DFT results

* β-Ga2O3 [C2/m], Br on O's site, charge +2, spin 1/2, on the O site with 3 Ga at a mean 1.91 Å, about C1 symmetry, nucleus: Br with 3 Ga at 2.48 to 2.64 Å and 2 O at 2.51 to 2.81 Å, part of the defect, 2.51 Å from the atom with the most spin: PBEsol on HSE06 geometries (remark: this charge is never the stable one; the isotropic part lacks core polarization) isotropic ⁷⁹Br hyperfine coupling a 263 MHz, anisotropic ⁷⁹Br hyperfine constant b (A∥ = a + 2b) 246 MHz